First-principles data

orthorhombic RuMoNb3 [Cmcm], (010) facet, film 16.1 angstroms in thickness; r²SCAN+SOC (remark: doubtful: it includes the strain energy of another functional's geometry); specific surface energy 3.05 J m-2
hexagonal Ga4In3Ge2 [P-62m], (10-10) facet, film 18.8 angstroms in thickness; SG4 (remark: doubtful: it includes the strain energy of another functional's geometry); specific surface energy 0.65 J m-2
tetragonal Ni5Pt3 [P4/mmm], (110) facet, film 9.4 angstroms in thickness; PBEsol; specific surface energy 2.44 J m-2
cubic MnMoNbTa [F-43m], (110) facet, film 6.6 angstroms in thickness; SevenNet-0 (machine-learned potential); specific surface energy 2.64 J m-2
hexagonal Co3Ti [P63/mmc], (10-10) facet, film 10.9 angstroms in thickness; r²SCAN+rVV10 (remark: doubtful: it includes the strain energy of another functional's geometry); specific surface energy 2.83 J m-2
hexagonal InRhLa [P-62m], (10-10) facet, film 13.1 angstroms in thickness; PBEsol; specific surface energy 1.14 J m-2
orthorhombic MoPAs [Cmc21], (010) facet, film 17.2 angstroms in thickness; LDA (remark: doubtful: it includes the strain energy of another functional's geometry); specific surface energy 1.38 J m-2
tetragonal ZnRu2Y3 [P4/mmm], (110) facet, film 7.2 angstroms in thickness; r²SCAN+SOC (remark: doubtful: it includes the strain energy of another functional's geometry); specific surface energy 1.49 J m-2
tetragonal MoV2 [I4/mmm], (110) facet, film 12.8 angstroms in thickness; LDA (remark: doubtful: it includes the strain energy of another functional's geometry); specific surface energy 3.02 J m-2
rhombohedral Au2InSb [R-3m], (11-20) facet, film 10.4 angstroms in thickness; r²SCAN+SOC (remark: doubtful: it includes the strain energy of another functional's geometry); specific surface energy 0.67 J m-2
Mg2Pt3Al [Cmmm], (010) surface, 6.2 Å film; SevenNet-0 (machine-learned potential); specific surface energy 1.40 J m-2
tetragonal FeRu3Sc4 [I4/mmm], (100) facet, film 8.9 angstroms in thickness; r2SCAN; specific surface energy 1.90 J m-2
IrPt8 [I4/mmm], (100) surface, 8.3 Å film; optB88-vdW; specific surface energy 2.28 J m-2
trigonal CuIr4RuW2 [P3m1], (11-20) facet, film 6.8 angstroms in thickness; r²SCAN+SOC (remark: doubtful: it includes the strain energy of another functional's geometry); specific surface energy 3.15 J m-2
tetragonal AgPd3Ti2 [P4/mmm], (101) facet, film 11.0 angstroms in thickness; MACE-MPA-0 (machine-learned potential); specific surface energy 1.56 J m-2
ilmenite-type ZnGeO3 [R-3], (10-11) surface, 4.1 Å film; PBEsol; specific surface energy 0.78 J m-2